First-principles data

With LAK with a full core hole on r²SCAN geometries, we obtain for an O atom (neighbours Ga at 1.88 Å (which has 4 O), In at 2.04 Å (4 O), In at 2.19 Å (4 O); 3.09 Å from the defect) at an O vacancy (charge +2; the missing O was bonded to 1 In, 1 Ga and 1 Zn; nearest metals In at 2.4 Å, Zn at 2.5 Å, Ga at 3.0 Å, Ga at 3.4 Å and Zn at 3.8 Å) in amorphous InGaZnO4 of low density (4.75 g/cm³) (1 eV broadening, energy scale calibrated to ZnO's measured peak) (remark: not checked against measurements; a learned potential made the glass; includes a lasting rearrangement of the glass) a cross section at the 1st of 2 maxima in the O K-edge NEXAFS spectrum of 0.95 Mb and a X-ray absorption cross-section σ at the 2nd of 2 O K-edge peaks of 0.59 Mb.